Simulation summary

compound	system	theory	thermoelectric power at 300 K and a carrier density of 1e+18 cm⁻³ [uV/K]	thermoelectric power at 300 K and a carrier density of 1e+19 cm⁻³ [uV/K]	thermoelectric power at 300 K and a carrier density of 1e+20 cm⁻³ [uV/K]	thermoelectric power at 300 K and a carrier density of 1e+21 cm⁻³ [uV/K]
Wadsley–Roth Nb12WO33	electrons as charge carriers	HSE06 + spin-orbit coupling	-500	-304	-126	-17